Computed values

When Ti$_{3}$C$_{2}$Si MAX phase (+1.6% equibiaxial strain in (0001)) is calculated with DFT (r2SCAN), the density of states within about 0.4 eV of the Fermi level is 0.307 states/eV per atom.

We ran DFT (r2SCAN) on Th3Tl5 in Cmcm and found that its volume is 28 Å³ per atom.